{"formula": "ZrSnTe4", "sg": "Cmc21", "case": "+2.25% uniaxial strain along [010]", "xc": "rev-vdW-DF2", "atomic volume [Å^3/atom]": 32.1}
{"formula": "tetragonal TaVSi2As2", "sg": "P4mm", "xc": "HSE06", "heat of formation [eV/atom]": -0.57}
{"formula": "rhombohedral B2AsN", "sg": "R3m", "xc": "BEEF-vdW", "heat of formation [eV/atom]": 0.14}
{"formula": "hexagonal Al2TeSe", "sg": "P-6m2", "xc": "r2SCAN+D3(BJ)", "hole effective mass mh* harmonically averaged over directions [mₑ]": 0.426}
{"formula": "BaSrCdP2", "sg": "Cmc21", "xc": "LDA", "heat of formation [eV/atom]": -1.04}
{"formula": "CaS2C2O6Cl6", "sg": "R-3", "xc": "rev-vdW-DF2", "calculated density [g/cc]": 2.320, "⟨dNN⟩ [angstrom]": 1.657, "lattice parameter a [angstrom]": 5.662, "unit cell dimension c [angstrom]": 33.80, "average distance from the Cl site to the atoms in its nearest-neighbour shell [angstrom]": 1.766}
{"formula": "Zn3Al3Si2TaO14", "sg": "P321", "xc": "PBEsol", "heat of formation [eV/atom]": -2.48}
{"formula": "tetragonal Co3Al4", "sg": "I4/mmm", "case": "+1.5% (001) biaxial strain, out-of-plane dimension fixed", "xc": "rVV10", "average DOS within approximately ±0.2 eV of the Fermi level [states/eV per atom]": 0.525, "spin polarization around the Fermi energy [%]": -12.76, "maximum site-projected spin moment [μB]": 1.115, "strain energy Es [meV/atom]": 5.392, "mean in-plane stress (negative in compression) [GPa]": 4.315}
{"formula": "tetragonal Pb4SnSeTe4", "sg": "I4/mmm", "xc": "SCAN+rVV10", "hole effective mass mh* harmonically averaged over directions [mₑ]": 0.085}
{"formula": "monoclinic Ag5Au2", "sg": "C2/m", "case": "-2% biaxial strain parallel to (100)", "xc": "r²SCAN", "average DOS within approximately ±0.2 eV of the Fermi level [states/eV per atom]": 0.253, "strain energy Es [meV/atom]": 5.716, "mean in-plane stress (negative in compression) [GPa]": -2.561}
{"formula": "monoclinic LiAs3O8", "sg": "C2/m", "case": "-1.5% biaxial strain parallel to (001)", "xc": "DD-r2SCANH", "calculated direct band gap [eV]": 4.694}
{"formula": "CsIrS2", "sg": "P63/mmc", "xc": "HISS", "θD^el [K]": 300.3}